First-principles data

Compound; Symmetry; Case; Method; Result
Sc₂AlGaN₄ (scandium aluminum gallium nitride); P-1, #2; P-1 ordered phase, 80% dissimilar pairs; AM05; "hole effective mass (harmonic mean over directions) 0.401 m_0; energy difference ΔE with respect to the Cm ordered configuration 3.264 meV per atom"
ZrCuAl₄ intermetallic; Cmme, #67; -; r2SCAN+SOC; calculated bandgap 0.0 eV